Formula, Space group, Method, ΔEf [eV/atom]
AlGa4NP4, Cm, r2SCAN meta-GGA, -0.52
TiVC2, P6_3/mmc, GGA-PBEsol, -0.69